Simulation summary

- amorphous InGaZnO4 (cooled at 270 K/ps), O atom (bonded to 1 In, 1 Ga and 1 Zn; 2.78 Å from the defect) at interstitial H (charge -1; as H on metal; nearest metals Ga at 1.7 Å, Ga at 1.8 Å, Ga at 2.5 Å, In at 2.8 Å and Ga at 3.2 Å): HSE06 on r2SCAN geometries (remark: such values missed their lab check; a learned potential made the glass; usually not the lowest form at this charge; includes a lasting rearrangement of the glass) ¹⁷O quadrupole coupling constant (C_Q) 4.13 MHz